First-principles data

We ran ωB97M-V/SMD//B3LYP-D4 with no outer waters on aqueous-phase [Zr(C5H7O2)(OH)(H2O)4]2+ (pentagonal bipyramidal, singlet, ligand bound by 2 carbonyl O; ligand, in any protonation state: acetylacetonate) and found that its Wiberg bond order from Zr to the ligand's carbonyl O is 0.55, its Zr-OH bond order (Wiberg) is 1.10, its Zr–O_w Wiberg bond index (min) is 0.32 and its maximum Zr–OH₂ Wiberg bond index is 0.36.